First-principles data

amorphous sp²-bonded BN, one Kr atom, at one cell's lowest site, centred 3.19 Å from the nearest atom of the undisturbed glass, closest contact Kr to B 3.19 Å / r2SCAN+rVV10 (remark: not checked against measurements; the glass is a bond-switching model) / solution energy (relative to the free gas, negative if bound): -0.43 eV / change in zero-point energy on dissolution: 0.01 eV
gaseous AsH2(vinyl), name: vinylarsine / ωB97M-V//ωB97X-D3(BJ) / ΔE_relax (cation, neutral geometry → cation geometry): -0.89 eV
clean Ru(0001), reaction HfCpCl3 → Hf(C5H5)Cl2* + Cl* (HfCpCl3 = trichloro(cyclopentadienyl)hafnium) at a full inhibitor layer of acetylacetone (enol) (bound by Hacac → C5H7O2* + ½ H2; 2.5 per nm²), less one molecule per cell,, A = 1.57 nm² per cell / r2SCAN+rVV10 (remark: an unconfirmed saddle; the inhibitors move aside, over an unknown barrier) / d(Hf–Cl) of the reacting pair at the TS: 3.03 Å / d(Hf–Ru) of the reacting pair at the TS: 2.84 Å / d(Cl–Ru) of the reacting pair at the TS: 2.49 Å
alpha-quartz silicon dioxide (No. 154), nitrogen–copper defect pair (N_O–Cu_i), charge +1, spin 1/2, about C1 symmetry, nucleus: Cu with 1 N at 1.82 Å and 3 O at 1.93 to 2.31 Å, part of the defect and with the most spin / DD-PBE0 on HSE06 geometries (remark: transition-metal guests' couplings missed their lab check; much of the isotropic part may be the PAW potential's error; the orbital term is left out, and may be large) / copper-63 isotropic hyperfine parameter: 623 MHz
isolated neutral He–Ni atom pair, most stable electronic state found within the spin-unrestricted approach / scalar-relativistic r2SCAN / spin-squared expectation value ⟨S²⟩ at 0.6 Å: 0.00 / spin-squared expectation value ⟨S²⟩ at 0.7 Å: 0.00 / spin-squared expectation value ⟨S²⟩ at 0.8 Å: 0.00 / spin-squared expectation value ⟨S²⟩ at 0.9 Å: 0.00 / spin-squared expectation value ⟨S²⟩ at 1 Å: 0.00 / spin-squared expectation value ⟨S²⟩ at 1.1 Å: 0.00
gaseous IrCp(chd)⁺, doublet, cation of: (1,3-cyclohexadiene)(cyclopentadienyl)iridium / ωB97X-D3(BJ) / length of the shortest bond between central Ir and ligand C: 2.153 Å / center-to-ligand d_max(Ir–C): 2.222 Å / Cp-Ir-chd angle: 164 degrees
GaN:O (P6₃mc) with [O] = 6.1×10²⁰ cm⁻³ (1.39% of N sites), without spin-orbit coupling, periodic arrangement of neutral dopant atoms, undoped bulk r2SCAN cell dimensions / TASK on r2SCAN geometries (remark: not checked against measurements) / host-core-aligned shift of the valence band maximum (VBM) with doping: -0.036 eV / valence-band-edge spectral weight after doping: 99 % / VBM weight on O: 0.2 % / ΔEC on doping (host-core aligned): -0.113 eV / spectral weight retained by the conduction band edge: 98 % / O-projected weight of the conduction-band edge: 1.2 %
epitaxial Al strained to the in-plane lattice of Ta(100) / GGA-PBEsol (remark: the same calculation in r2SCAN+rVV10 missed its lab check on wetting) / formation energy per atom of monolayer 1 relative to the unstrained bulk metal (negative = wetting): -1.25 eV / energy cost per atom of growing monolayer 2 from strain-free bulk metal: 0.21 eV / energy cost per atom of growing monolayer 3 from strain-free bulk metal: -0.12 eV / difference in surface energy between the 1 ML-covered and clean substrate, film atoms referenced to the bulk metal: -1.86 J m⁻² / binding energy per atom of the first monolayer relative to free atoms (positive = bound): 5.06 eV / energy per film atom to move the first monolayer from on top of the substrate to just below its top layer: 1.45 eV